{"formula": "Si(100)-(2×1), with one OH and one H on each dimer, and every OH on the same side of the row, then modified (OH replaced by F: 0.8 per nm²)", "case": "recoil ejection of SiF from the surface, kick along the outward normal to the group SiF as a whole, which has 3 Si-Si bonds to the surface and whose Si lies 2.11 Å below the highest atom, 1.18 nm² cell at 0 K, one trajectory after a recoil of 8.701 eV", "xc": "r2SCAN molecular dynamics", "Ek of SiF normal to the surface (t = 8.8 fs) [eV]": 7.72, "Ek of SiF normal to the surface (t = 19.3 fs) [eV]": 5.45, "Ek of SiF normal to the surface (t = 29.8 fs) [eV]": 3.73, "Ek of SiF normal to the surface (t = 44.8 fs) [eV]": 2.64, "Ek of SiF normal to the surface (t = 59.8 fs) [eV]": 2.08, "Ek of SiF normal to the surface (t = 79.3 fs) [eV]": 1.46}